With r2SCAN+rVV10, we obtain for monoclinic Rh2As2SeS (space group P2_1) (remark: doubtful: it includes the strain energy of another functional's geometry) a mixing energy relative to RhAsS and RhAsSe in the P213 structure of 12.48 meV/atom.